DFT (PBEsol) gives the (001) face of rock-salt cesium chloride (3.4 Å film) an electron affinity (EA) of 1.16 eV.